Fe/NiAl(110) (single adatom, bare surface) by transition-state theory on rev-vdW-DF2 with r2SCAN+rVV10's prefactor (remark: the same calculation in r2SCAN+rVV10 missed its lab check on barriers) => adatom hop rate per path along the easy diffusion direction at 25 °C 29000 s⁻¹, adatom hop rate per path along the easy diffusion direction at 100 °C 1.2e+06 s⁻¹, adatom hop rate per path along the easy diffusion direction at 250 °C 8.8e+07 s⁻¹, adatom hop rate per path along the easy diffusion direction at 400 °C 9.4e+08 s⁻¹
clean Al(111) surface, band of the antisymmetric Mo-Cl stretch of Cl bonded to Al and Mo (mixed with the antisymmetric Al-Mo stretch of Mo bonded to four Al and four Cl; Al-Cl stretch of Cl bonded to Al and Mo; one mode per cell) at the reacting site after the step MoCl5 → MoCl4* + Cl*, A_cell = 1.1 nm² by r2SCAN+rVV10 (remark: the product may have lower forms) => mean bond distance of the stretching bonds 2.426 Å, Cartesian harmonic force constant k coupling the two atoms along their bond 6.5 eV/Å², relative contribution of the named vibration to the band 35 %
a single Co adatom on Au(111) under 1.5% of biaxial compression by r2SCAN+rVV10 (remark: this method missed its lab check on metal adatoms) => adatom binding energy relative to the free atom (negative = bound) -3.013 eV
wurtzite AlN (P63mc), Zr on Al's site next to a vacancy of Al, charge 0, spin 1, about Cs symmetry, nucleus: Al with 4 N at 1.87 to 1.89 Å, 1.87 Å from the atom with the most spin, mean of 2 alike, the higher in isotropic coupling's size of 2 such by DD-PBE0 on HSE06 geometries => ²⁷Al quadrupolar coupling constant 3.01 MHz, atomic spin population (Voronoi partitioning) 0.000 electrons
silicon-I, Bi-vacancy complex, charge -1, spin 1, about C3v symmetry, nucleus: Si with 4 Si at 2.36 to 2.37 Å, 2.36 Å from the atom with the most spin, mean of 6 alike by PBEsol on HSE06 geometries (remark: the isotropic part lacks core polarization) => ²⁹Si isotropic hyperfine coupling constant -3.98 MHz, axial spin-dipolar term b of the ²⁹Si A-tensor (A∥ = a_iso + 2b) -1.92 MHz
AlH3(N(CH3)3) adsorbed on Al-terminated θ-CuAl2(001) precovered with 2.2 Me-amd per nm², 1.83 nm² cell, Me-amd: N,N'-dimethylacetamidinate by r2SCAN+rVV10//rev-vdW-DF2 (remark: the same calculation in rev-vdW-DF2 missed its lab check on clean surfaces; the layer has a lower arrangement that the search missed; the clean surface's cell may differ in width) => ΔE_ads relative to the clean surface (positive = weaker adsorption) 0.72 eV
amorphous indium gallium zinc oxide with an atomic ratio of In:Ga:Zn = 2:1:1, O atom (of those within 4 Å) whose 1s level changes most at an O vacancy (charge 0) by LAK on r2SCAN geometries (remark: such values missed their lab check; a learned potential made the glass; some sites may ionize in a larger cell; some sites include a lasting rearrangement of the glass) => average of abs(C_Q) for oxygen-17 over the 3 sites where it is bound to 3 In 3.80 MHz, unsigned ¹⁷O QCC (C_Q), avg. of the 3 O(3 In, 1 Zn) sites 2.33 MHz, average of abs(C_Q) for oxygen-17 over the 3 sites where it is bound to 4 In 2.26 MHz, mean abs(C_Q) of ¹⁷O over 3 sites coordinated by 1 In, 1 Ga and 2 Zn 2.14 MHz
amorphous In-Ga-Zn oxide (In:Ga:Zn = 1:4:1), In atom (bonded to 6 O at 2.09 to 2.60 Å), defect-free, quenched sample 4 by LAK on r2SCAN geometries (remark: such values missed their lab check, which had only other elements; a learned potential made the glass) => ¹¹⁵In NQCC (C_Q) 240 MHz
α-cristobalite SiO2(101) surface with 4.9 single silanol groups per nm², band of the bend of OH bonded to Hf and Si (one mode per cell) at the reacting site after the step O-HfBr3* + H → O-HfBr2* + HBr (earlier: HfBr4 binds at O-H and loses Br as HBr), A_cell = 1.6 nm² by r2SCAN+rVV10 (remark: not checked against measurements; the product may have lower forms) => integrated IR absorption intensity per cell, polarised along the surface normal 120 km/mol
Si2Cl6* → SiCl2SiCl3* + Cl* on the Si-terminated tetragonal MoSi2(112) surface with 2.4 (CH3)3CN/nm² preadsorbed, lateral cell area: 1.65 nm² by r2SCAN+rVV10//rev-vdW-DF2 (remark: the same calculation in rev-vdW-DF2 missed its lab check on clean surfaces' barriers; the barrier may be too low, as DFT didn't follow the whole path) => transition-state energy relative to the adsorbed reactant 0.86 eV, transition-state level on the energy profile, with the gas-phase reactant as zero 0.33 eV
non-crystalline Ga-Zn oxide of metal composition Ga:Zn = 1:1, O atom (neighbours Ga at 1.80 Å (which has 4 O), Zn at 1.91 Å (4 O), Zn at 1.95 Å (5 O)), pristine structure from quench run 6, 1 eV line broadening, absolute energy scale set by the measured peak of ZnO by r2SCAN with a full core hole (remark: such values missed their lab check; a learned potential made the glass) => O K-edge absorption onset at a cross section of 0.25 Mb 532.13 eV, spectral centroid Ec of the oxygen K-edge absorption in the range 528 to 548 eV 538.73 eV, oxygen K-edge absorption peak energy (1st of 3 peaks) 535.0 eV, E_peak (O K-edge XAS, 2nd of 3 peaks) 541.1 eV, O K-edge XAS peak energy E_peak (3rd of 3) 546.0 eV
clean m-HfO2(-111), C atom (bonded to 2 C and F; one of 2 alike) of intact adsorbed hexafluorobutadiene, adsorption density 0.76 nm⁻² by r2SCAN on r2SCAN+rVV10 geometries (remark: at best metastable, as a reacted form is lower) => net Bader charge of the carbon atom in the ground state 0.55 e, q_Bader(C) with the core hole (hole charge included) -0.52 e, Bader electrons gained by the adsorbate upon core-hole creation (overestimates the charge transfer) 0.24
RhF6* → RhF5* + F* on Rh(111) precovered with 23.8 B/nm², lateral cell area: 1.01 nm² by rev-vdW-DF2 (remark: this method missed its lab check on clean surfaces' barriers; the surface itself rearranges; the layer rearranges into a lower form than its reference; an adsorbed state may be short-lived; the layer has a lower arrangement that the search missed; counts from the reactant's rearranged layer) => transition-state energy relative to the adsorbed reactant 0.09 eV
polar orthorhombic (Pca21) HfO2 with La on 6.25% of the cation sites and compensating vacancies on 1.56% of the O sites, (001) film at +2% biaxial strain, one quasi-random Hf30La2O63 cell, uniform polarization reversal through the tetragonal structure by r2SCAN+rVV10 (remark: not checked against measurements; the tetragonal structure is no minimum here, so the path may pass by others) => ferroelectric switching barrier 64.0 meV per formula unit, energy of the switched state relative to the initial state, with the dopant sites unchanged 41.5 meV per formula unit, half of the polarisation reversal 2P_s along the c-axis 40.3 μC cm⁻²
Zn5/Cu(100), best structure from the search, no reaction with the substrate by r2SCAN+rVV10 (remark: this method missed its lab check; a larger cell may hold a lower, longer shape) => Eb = [n E_adatom/slab − E_cluster/slab − (n − 1) E_slab]/n 0.14 eV, ΔE for detaching one adatom to infinite separation on the surface 0.21 eV, formation energy per metal atom (reference: bulk metal) -0.17 eV, average energy per atom needed to remove all atoms of the cluster from the surface to vacuum as free atoms 1.86 eV, splitting energy into 3-atom + 2-atom adsorbed clusters 0.18 eV
decomposition of *CH3OH to *CH3 and *OH on CH2CHCH2-modified Mo(110) (CH2CHCH2 coverage 2.7 nm⁻²), lateral cell area: 1.12 nm² by RPBE//rev-vdW-DF2 (remark: not checked against measurements) => reaction energy with each species adsorbed separately -1.38 eV
hydroxylated α-Al2O3(0001) with 15.3 bridging OH/nm², reaction O-H* + V(NMe2)4 → O-V(NMe2)3* + HNMe2 (first ligand exchange), lateral cell area of 1.37 nm² by HSE06-D3(BJ)//r2SCAN+rVV10 (remark: not checked against measurements) => adsorption energy prior to reaction, negative for binding -0.89 eV, overall reaction energy, from separated reactants to separated products -0.97 eV, overall reaction energy at the best site found, separated reactants to separated products -1.07 eV, energy change from separated reactants to products still adsorbed on the surface -1.54 eV, desorption energy of the gas-phase product 0.58 eV
cubic scandia, N at the O position, charge +4, C1 symmetry, local vibrational mode: the highest of 2 by r²SCAN => kinetic energy distribution (KED) fraction for the N atom in the defect 0.59, fraction of the mode's kinetic energy on one O atom 1.36 Å from the defect N atom 0.25, fraction of the mode's kinetic energy on one O atom 1.37 Å from the defect N atom 0.16, angle between ⟨111⟩ and the displacement of the defect N atom 19 °
CaF2(111), reaction Ca(OCH3)2* → Ca vacancy + Ca(OCH3)2(g) at a top Ca atom (originally bonded to 7 F), 1.52 nm² cell by RPBE//r2SCAN+rVV10 (remark: not checked against measurements) => desorption energy (E_des) of the etch product 4.30 eV
bare tetragonal SrTiO3(001), TiO2-ended, ordered monolayer of the carboxylic acid C5H10O2 (R-COOH → RCOO* + H*, R = butyl, H* on a surface anion), 3.3 molecules per nm², 1 per cell by BEEF-vdW on rev-vdW-DF2 geometries (remark: not checked against measurements) => per-molecule reaction energy ΔEr (from the uncoated surface and gaseous reactant, ΔEr < 0 favorable) -2.13 eV
extra Rh atom in densified amorphous SiO2, charge q = +1, average of all cells by PBEsol on r2SCAN geometries (remark: not checked against measurements; the glass is a bond-switching model) => Em for migration 10 Å away from the lowest-energy site 0.91 eV
MgZnO2 (Pmc21) with H on 1.56% of the O sites (6.6×10²⁰ cm⁻³), ordered alloy, periodic array of neutral dopants, site beside 2 Mg and 2 Zn, at the undoped r2SCAN lattice, site symmetry m, no spin-orbit coupling by TASK on r2SCAN geometries (remark: not checked against measurements; another form is close in energy, and other methods may prefer it) => folding-corrected band slope dE/dk at the Fermi surface relative to the undoped band's 0.81, unfolded spectral weight at the Fermi level 83 %, H-projected weight of the band at EF 0.6 %, fraction of the band on the replaced host atom prior to doping, at the Fermi surface 1.0 %
single Bi adatom on 1L-WS2 by rev-vdW-DF2 (remark: the same calculation in r2SCAN+rVV10 missed its lab check on metal adatoms; a closer site of lower spin may have been missed) => adatom binding energy relative to the free atom (negative = bound) -0.334 eV
single H adatom on 1L-MoTe2 by transition-state theory on rev-vdW-DF2 with r2SCAN+rVV10's prefactor (remark: the same calculation in r2SCAN+rVV10 missed its lab check on barriers; the program warned about an electronic state) => adatom hop rate per path along the easy diffusion direction at 25 °C 1.1e-06 s⁻¹, adatom hop rate per path along the easy diffusion direction at 100 °C 0.0074 s⁻¹, adatom hop rate per path along the easy diffusion direction at 250 °C 180 s⁻¹, adatom hop rate per path along the easy diffusion direction at 400 °C 49000 s⁻¹
interstitial H atom close to the interface of amorphous HfO2 with single-layer WS2, on the a-HfO2 side, 6.0 Å from interface 1, bonds: 1 O at charge +1, 2 Hf at charge -1 by TASK (remark: one site in one model; a metastable level in HSE06; the same calculation in HSE06 missed its lab check) => Et − EV (0/-1, ML WS2) 0.71 eV
MFM capacitor at V = 0 (film: Pca21 ZrO2 (001), both electrodes: W (110)), 8 cation planes thick, bcc W strained to fit the film, abrupt single-domain model, polarization counted from cubic fluorite, with 1/2 N added for each outermost cation at its top interface, polarized toward the top interface by PBEsol with a finer k-mesh on r2SCAN+rVV10 geometries (remark: the same calculation in HSE06 missed its lab check) => φBn at the interface where P points from the electrode into the film 1.28 eV, electron injection barrier at the electrode to which the polarization points 1.23 eV, hole Schottky barrier height with polarization pointing away from the interface 2.58 eV, hole Schottky barrier height with polarization pointing toward the interface 2.63 eV
the gas-phase protolysis IrCl3 + CH3CH(CH3)OH → Ir(CH3CH(CH3)O)Cl2 + HCl by collision-limit rate theory on r2SCAN-D4//ωB97X-D3(BJ) (remark: the same calculation in ωB97M-V missed its lab check on rates; no saddle was found, and the real rate may be far lower; needs a change of spin, so may be far slower; the pair may be trapped as a complex; strong spin-orbit coupling is left out) => log10 of the upper limit to the high-pressure rate constant (cm³ molecule⁻¹ s⁻¹) for the singlet pathway at 100 °C -14.3, log10 of the upper limit to the high-pressure rate constant (cm³ molecule⁻¹ s⁻¹) for the singlet pathway at 200 °C -13.8, log10 of the upper limit to the high-pressure rate constant (cm³ molecule⁻¹ s⁻¹) for the singlet pathway at 300 °C -13.5, log10 of the upper limit to the high-pressure rate constant (cm³ molecule⁻¹ s⁻¹) for the singlet pathway at 400 °C -13.3
gas-phase ionizing electron–VCl3(NiPr2) collision yielding Cl + VCl2(NiPr2)⁺ + 2e with the ion in a rearranged structure by B2GP-PLYP-D3(BJ)//ωB97X-D3(BJ) (remark: not checked against measurements; spin-contaminated; a ground state's spin is unsure; an electronic state is unsure) => thermodynamic threshold (T = 0 K) 11.11 eV
otherwise H-terminated Ge(001)-(2×1), reaction SiHCl3(g) → SiHCl2* + Cl* (dissociative adsorption; SiHCl2 goes to the Ge atom and Cl to the Sn atom) at neighbouring atoms of two dimers in one row (bare Ge and bare Sn), lateral cell area of 2.56 nm² by r2SCAN+rVV10 (remark: not checked against measurements) => adsorption energy prior to reaction, negative for binding -0.50 eV, reaction energy relative to the separated reactants -1.66 eV
wurtzite-structure AlN containing 4.17 at.% strontium and 4.17 at.% germanium relative to total cations, zero external stress, single Al44Sr2Ge2N48 SQS cell, lowest-lying free (unconstrained) switching path found, 48-f.u. cell by r2SCAN+rVV10 (remark: not checked against measurements) => ferroelectric switching barrier 87.4 meV per formula unit
amorphous InGaZnO4, O atom (bonded to 3 Ga and 1 Zn; 2.43 Å from the defect) at an O vacancy holding one H (charge -1; as H on metal; the missing O was bonded to 2 In and 1 Zn; nearest metals In at 1.8 Å, In at 1.9 Å, Zn at 2.2 Å, Ga at 2.8 Å and Ga at 3.0 Å) by r²SCAN (remark: such values missed their lab check; a learned potential made the glass; the structure isn't a minimum in HSE06; it may ionize in a larger cell; metals trap two of the electrons, and in HSE06 such forms are almost never as stable as charge +1) => nuclear quadrupole coupling constant C_Q of ¹⁷O 3.63 MHz, asymmetry parameter of the nuclear quadrupole interaction 0.78
the aqueous oxidation of the Ge-Ge bond of GeH3-GeH3 (a cluster model of germanium) by H2O2, 3 further explicit waters, etchant at 1 mol/L, one-step oxidation by LC-ωPBE-D3(BJ)/SMD//B3LYP-D4 (remark: this method missed its lab check; the change with temperature is unreliable; ωB97M-V's barriers for Ge and SiGe are far above those from measured etch rates) => log10 k (Eyring, per bond, k in s⁻¹, 80 °C, 1 M etchant) -17.4